Calculated properties

At the PBEsol+DMFT level, a neutral missing Gd atom (6-fold site) in GdCo₃Ga₂ [P6/mmm, no. 191] (36 atoms/cell) shows a maximum PM-phase persistent d-shell moment of 0.553 μB and a largest instantaneous d-shell moment m_inst of 1.511 μB.
At the PBEsol+DMFT level, the (010) surface of CoFe2Se4 [C2/m] (6.9 Å film) shows a maximum PM-phase persistent d-shell moment of 1.620 μB, a largest instantaneous d-shell moment m_inst of 2.258 μB and a quasi-particle mass in units of the bare band mass of 2.466.
According to PBEsol+DMFT, a neutral missing O atom (next to 3 Cd and 1 In) in CuCd₆InO₈ [P4̄2m, no. 111] (32 atoms/cell) has a maximum PM-phase persistent d-shell moment of 0.002 μB and a largest instantaneous d-shell moment m_inst of 0.154 μB.
According to PBEsol+DMFT, a Cu substitutional on Sc (site 2 of 3) in B-type Sc₂O₃ (substituted fraction x = 1/12) has a maximum PM-phase persistent d-shell moment of 0.000 μB and a largest instantaneous d-shell moment m_inst of 0.820 μB.
According to PBEsol+DMFT, the (110) surface of Mn2FeAl3 [P4/mmm] (6.0 Å film) has a maximum PM-phase persistent d-shell moment of 2.824 μB and a largest instantaneous d-shell moment m_inst of 3.127 μB.
At the PBEsol+DMFT level, the (110) surface of Zr3Ti2Ag [P4/mmm] (4.3 Å film) shows a maximum PM-phase persistent d-shell moment of 0.144 μB, a largest instantaneous d-shell moment m_inst of 1.659 μB and a quasi-particle mass in units of the bare band mass of 1.073.
At the PBEsol+DMFT level, Pt substituting for Ti in L12 TiAl3 [Pm-3m] (1 in 8) shows a maximum PM-phase persistent d-shell moment of 0.152 μB and a largest instantaneous d-shell moment m_inst of 1.664 μB.
At the PBEsol+DMFT level, CoPtCu₄ [P3̄m1, no. 164] shows a maximum PM-phase persistent d-shell moment of 1.279 μB, a largest instantaneous d-shell moment m_inst of 1.805 μB and a quasi-particle mass in units of the bare band mass of 3.179.
According to PBEsol+DMFT, Pd substituting for Au in FeAuSb4 [P21/c] (1 in 4) has a maximum PM-phase persistent d-shell moment of 0.358 μB and a largest instantaneous d-shell moment m_inst of 1.712 μB.
According to PBEsol+DMFT, a neutral missing O atom (site 4 of 6) in Bi₄V₂O₁₁ [P1̄, no. 2] (34 atoms/cell) has a maximum PM-phase persistent d-shell moment of 0.062 μB and a largest instantaneous d-shell moment m_inst of 1.516 μB.
At the PBEsol+DMFT level, a neutral Ru-on-Zn antisite in RuNi₆Zn [P4/mmm, no. 123] (32 atoms/cell) shows a maximum PM-phase persistent d-shell moment of 0.502 μB and a largest instantaneous d-shell moment m_inst of 1.587 μB.
According to PBEsol+DMFT, TiCo₆Al [P4/mmm, no. 123] has a maximum PM-phase persistent d-shell moment of 0.676 μB and a largest instantaneous d-shell moment m_inst of 1.610 μB.
According to PBEsol+DMFT, FeCo₅Ga₂ [I4/mmm, no. 139] has a maximum PM-phase persistent d-shell moment of 2.528 μB and a largest instantaneous d-shell moment m_inst of 2.755 μB.
At the PBEsol+DMFT level, a Ni substitutional on Ir in NaBaIrH₆ [F4̄3m, no. 216] (substituted fraction x = 1/4) shows a maximum PM-phase persistent d-shell moment of 0.176 μB and a largest instantaneous d-shell moment m_inst of 0.945 μB.
According to PBEsol+DMFT, a Cr substitutional on In (site 1 of 2) in epsilon-InSe (with 6.25% chromium) has a maximum PM-phase persistent d-shell moment of 4.119 μB and a largest instantaneous d-shell moment m_inst of 4.240 μB.
According to PBEsol+DMFT, a thin (112̄0)-oriented layer of TiAgIn (ca. 9 Å thick, outermost silver exchanged for mercury) has a maximum PM-phase persistent d-shell moment of 0.516 μB, a largest instantaneous d-shell moment m_inst of 1.773 μB and a quasi-particle mass in units of the bare band mass of 1.394.